DFT results

Rh4BiP3S4 (space group P1), P1 order with 42% unlike pairs / r²SCAN / mean electron effective mass 1.35 m_e
monoclinic intermetallic Pt3Ag2Cu2 (space group C2/m, No. 12) / EAM (force field) / volume 14.1 Å³/atom
tetragonal ordered Mg0.5Cd0.25Hg0.25Te (space group I-4, No. 82), +3% equibiaxial strain in (001) / WC / mean electron effective mass 0.10 m_e
tetragonal Sn8GePb7 (space group P-4, No. 81) / r²SCAN / calculated band gap 0.00 eV
monoclinic intermetallic BaAuAg (space group C2/m, No. 12), uniaxial [100] strain of -2.25% / TM / density of states within about 0.2 eV of the Fermi level 0.397 states/eV per atom
hexagonal disodium oxide (space group P6_3/mmc, No. 194) / HSE (remark: doubtful: it relaxed to a cell whose proportions differ from the given one's by over 8%) / formation energy -1.04 eV/atom; vs measured: Na2O (anti-fluorite, Fm-3m): formation enthalpy -99.4 kcal/mol, or -1.44 eV/atom (298 K)
GdAlH6 (space group R-3m) / GGA-PBEsol (remark: doubtful) / mean electron effective mass 7.95 m_e
orthorhombic intermetallic Sr2Au2Bi (space group Cmmm, No. 65) / HSE / formation energy -0.81 eV/atom
tetragonal intermetallic HfMnRhFe (space group P-42m, No. 111) / GGA-PBEsol / net magnetic moment 1.05 μB/atom
monoclinic copper tungsten sulfide (CuWS4) (space group P2/c, No. 13), at 4 GPa / r²SCAN / longest distance from Cu to its first shell of neighbours 2.482 Å / change in volume -5.429 %
tetragonal ordered CaZr0.5Ti0.5N2 (space group P4mm, No. 99) / GGA-PBEsol (remark: doubtful) / mean electron effective mass 0.29 m_e
orthorhombic Ta3HfSiC2 (space group Cmcm, No. 63) / HSE / calculated band gap 0.00 eV
orthorhombic ordered W0.6Mo0.4 (space group Fmmm, No. 69), uniaxial [001] strain of +0.75% / LDA / calculated band gap 0.00 eV
MnFeCoNi (space group I-4m2), at 6 GPa / LDA / orbital moment of the most magnetic element 0.038 μB
trigonal barium hafnium vanadium oxide (BaHfV2O8) (space group P-3m1, No. 164) / SCAN / formation energy -3.18 eV/atom
monoclinic zinc molybdenum oxide (Zn2MoO5) (space group C2, No. 5) / GGA-PBEsol (remark: doubtful: two programs disagree under PBEsol) / mean electron effective mass 2.11 m_e